{"formula": "PbYSbI2", "sg": "P3m1", "xc": "r2SCAN+rVV10", "convex hull distance ΔE_hull [meV/atom]": 72, "cohesive energy (E_coh) [eV/atom]": 3.63, "mass density [g/cm3]": 6.09, "heat of formation with spin-orbit effects included [eV/atom]": -0.949}
{"formula": "Ta6RhIr", "sg": "Pm-3", "xc": "DFT (r2SCAN)", "CIE 1976 lightness": 84, "a* coordinate in CIELAB color space": 1, "colour coordinate b*": -3, "CIELAB chroma C*": 3}
{"formula": "Rb3Np3ZrSe8", "sg": "R-3m", "xc": "r2SCAN+rVV10", "volume [Å^3/atom]": 32.8}
{"formula": "K₂FeO₃", "sg": "C2/c", "xc": "r2SCAN + spin-orbit coupling", "MAE/V [MJ/m³]": 0.53, "magnetocrystalline anisotropy energy [meV per magnetic atom]": 0.31}
{"formula": "Y₂Mn₂C₃", "sg": "C2/m", "xc": "DFT (r2SCAN)", "wavelength of the reflectance dip [nm]": 530, "dip reflectance [%]": 40}
{"formula": "WRu3Ga2", "sg": "P4/mmm", "xc": "DFT (r2SCAN)", "PDOS(E_F) of tungsten 5d orbitals per eV per atom of W": 1.37, "PDOS(E_F) of ruthenium 4d orbitals per eV per atom of Ru": 0.60, "PDOS(E_F) of gallium 4s orbitals per eV per atom of Ga": 0.014, "PDOS(E_F) of gallium 4p orbitals per eV per atom of Ga": 0.086}
{"formula": "ScMgGaSn", "sg": "Pmmm", "xc": "DFT (r2SCAN)", "PDOS(E_F) of scandium 3d orbitals per eV per atom of Sc": 0.69, "PDOS(E_F) of gallium 4s orbitals per eV per atom of Ga": 0.10, "PDOS(E_F) of gallium 4p orbitals per eV per atom of Ga": 0.27, "PDOS(E_F) of tin 5s orbitals per eV per atom of Sn": 0.053, "PDOS(E_F) of tin 5p orbitals per eV per atom of Sn": 0.26}
{"formula": "IrPt₂Zn₃", "sg": "Cmmm", "xc": "DFT (r2SCAN)", "mean Bader atomic volume of iridium [Å3]": 17.9, "mean Bader atomic volume of platinum [Å3]": 18.1, "mean Bader atomic volume of zinc [Å3]": 9.7}